r2SCAN predicts that Ba$_{2}$CaHO$_{6}$Ta in #8 has a formation enthalpy of -3.0 eV per atom.